crystal; space group; system; method; remark; result; experimental value
Cu₂MnHfS₄; Pmc2₁; -; r²SCAN+rVV10; -; calculated minimum direct band gap 0.75 eV; -
MnGeTe₃; R3̄; -; DFT (r2SCAN); -; total magnetic moment per atom 0.80 Bohr magnetons per atom; -
Ta₃W; P4/nmm; -; DFT (r2SCAN); -; "density 17.32 g/cm^3; energy relative to competing phases 13 meV atom⁻¹; cohesive energy (E_coh) 8.01 eV/atom; electronic density of states at the Fermi level N(E_F) 1.05 per eV per atom"; -
Mn₆ZnGeN₂; Pmmn; -; DFT (r2SCAN); -; "highest magnetic moment on any atom 3.25 μ_B; spontaneous magnetization 0.00 T; absolute spin polarisation at the Fermi level 0.00 %; energy by which FM order is favored over the best competing order -112 meV per magnetic atom"; -
Ti₄Mn; I4/m; -; DFT (r2SCAN); -; calculated E_g 0.00 eV; -
MnCoB₂; Pmc2₁; j: 1.0, double counting: fixed, bands: r2scan, kelvin: 600; r²SCAN+DMFT at 600 K with J = 1 eV and a fixed double counting; -; relative DMFT spectral weight of the magnetic ions at the poorer gap edge (taken as 0 for no gap or a gap set by a wide band) 0.00 %; -
dihafnium silicide; I4/mcm; -; DFT (r2SCAN); -; "density 11.51 g/cm^3; energy relative to competing phases -75 meV atom⁻¹; cohesive energy (E_coh) 6.59 eV/atom; electronic density of states at the Fermi level N(E_F) 0.38 per eV per atom"; density = 11.7 g/cm³ (C16, X-ray density)
silicon ditelluride; P3̄m1; -; vdW-DF-cx; -; "density 5.85 g/cm^3; energy relative to competing phases 44 meV atom⁻¹; electronic density of states at the Fermi level N(E_F) 0.55 per eV per atom"; SiTe2 (CdI2 type, P-3m1): density = 4.39 g/cm³ (pycnometry)
Ag₂IrWO₆; P1̄; -; DFT (r2SCAN); the magnetic order is undecided; total magnetic moment per atom 0.01 Bohr magnetons per atom; -
Ni2HfO5; Pnnm; -; r²SCAN+U; -; E_form -1.91 eV/atom; -
Li₂Fe₂Ru₂O₉; P3̄c1; -; DFT (r2SCAN); -; V/N 9.9 Å³ per atom; -
Y₄N₂SeS₂ (101) surface; C2/m; -; DFT (r2SCAN); -; surface energy 0.92 J m-2; -
Fe3Co4Zn; P4/mbm; -; DFT (r2SCAN); -; "shear modulus μ 103 GPa; Young's modulus E 262 GPa"; -
Mo3Te5; Cm; -; r²SCAN+rVV10; -; "density 7.46 g/cm^3; energy relative to competing phases 43 meV atom⁻¹; cohesive energy (E_coh) 4.07 eV/atom; electronic density of states at the Fermi level N(E_F) 0.26 per eV per atom"; -
Ba₂SnO₃; P3̄; -; DFT (r2SCAN); -; E_form -2.42 eV/atom; -
Ti₅Si; R32; -; DFT (r2SCAN); -; calculated E_g 0.00 eV; -
PtSi₃; P3̄m1; -; DFT (r2SCAN); -; E_form -0.33 eV/atom; -
tungsten disilicide; Pnma; start: HSE06; G0W0@HSE06 with spin-orbit coupling; -; energy margin of the topological classification (G0W0) 0.33 eV; -
BaCuGaP₂; Cmc2₁; -; hybrid DFT (HSE06); -; E_form -0.73 eV/atom; -
Ti₄GaN₂; Cmcm; -; DFT (r2SCAN); -; E_form -1.38 eV/atom; -
Zr3Sb2O10; P-1; -; DFT (r2SCAN); -; "density 6.00 g/cm^3; energy relative to competing phases 38 meV atom⁻¹; cohesive energy (E_coh) 6.18 eV/atom"; -
InVO3; P4mm; -; r²SCAN+U; -; E_form -1.94 eV/atom; -
Sn2NbSiS6; P1; -; r²SCAN+rVV10; -; "density 3.99 g/cm^3; energy relative to competing phases 38 meV atom⁻¹; cohesive energy (E_coh) 4.48 eV/atom; electronic density of states at the Fermi level N(E_F) 0.36 per eV per atom"; -
CuFe3O6; Ia-3; -; r²SCAN+U; -; "density 5.29 g/cm^3; energy relative to competing phases 46 meV atom⁻¹"; -
Co₂PtCu₂; Pmma; -; DFT (r2SCAN); -; "shear modulus μ 76 GPa; Young's modulus E 203 GPa"; -
AgRuTaO₅; Pbam; -; DFT (r2SCAN); -; total magnetic moment per atom 0.00 Bohr magnetons per atom; -
Zr₂MoN₃; Cmcm; -; DFT (r2SCAN); -; V/N 11.3 Å³ per atom; -
YTaF₈; P2₁/c; -; r²SCAN+rVV10; -; "density 5.54 g/cm^3; energy relative to competing phases -13 meV atom⁻¹; cohesive energy (E_coh) 5.90 eV/atom"; -
Cd2AuGaS4; I-42m; -; hybrid DFT (HSE06); -; calculated minimum direct band gap 1.43 eV; -
Mn₄Fe₄C; I4/mmm; -; DFT (r2SCAN); -; "density 7.40 g/cm^3; cohesive energy (E_coh) 4.27 eV/atom; electronic density of states at the Fermi level N(E_F) 0.359 per eV per atom"; -
Ti2CO; R-3m; -; DFT (r2SCAN); -; "shear modulus μ 147 GPa; Young's modulus E 366 GPa"; -
W₄B; C2/m; -; DFT (r2SCAN); -; "density 17.80 g/cm^3; energy relative to competing phases 171 meV atom⁻¹; cohesive energy (E_coh) 7.60 eV/atom; electronic density of states at the Fermi level N(E_F) 0.44 per eV per atom"; -